Simulation summary

HSE06 run on Zn6S3SeTe2 (space group P1), substitutional Cl on the S site (Cl_S) (site 1 of 3), on 1 of 6 sublattice sites finished: computed max. energy gap near EF = 1.657 eV, computed highest occupied to lowest unoccupied eigenvalue gap = 0.000 eV
MGGAC run on Pd3MoHf4 (space group P4/mmm), neutral Mo-on-Hf antisite defect (Mo_Hf) (8-fold site), 32-atom simulation cell finished: N(E) within ~0.4 eV of EF = 0.810 states/eV per atom
HISS+SOC run on (0001) PdRh2 surface (space group P-3m1), 19.8 Å thick film finished: N(E) within ~0.2 eV of EF = 0.840 states/eV per atom
PET-OMat-S (machine-learned potential) run on IrNiSi (space group F-43m) finished: bulk modulus B0 = 212 GPa